Calculated properties

According to ωB97M-V with measured sublimation enthalpies and rev-vdW-DF2's formation energy of the solid, the reaction 3 Mo(CO)6(g) + 1/3 Si3H8(g) → Mo3Si(s) + 18 CO(g) + 4/3 H2(g) (remark: this method missed its lab check) has a reaction enthalpy at 298 K of 4.96 eV.
At the DD-RSH-CAM level, Pb on Ta's site in B-Ta2O5 in C2/c (remark: spin-orbit coupling matters here, and is left out; the carriers may be the host's own; a charge may not be stable; this method missed its lab check) shows an E(0/+) - E_VBM of 1.11 eV and an E_CBM - E(0/+) of 4.54 eV.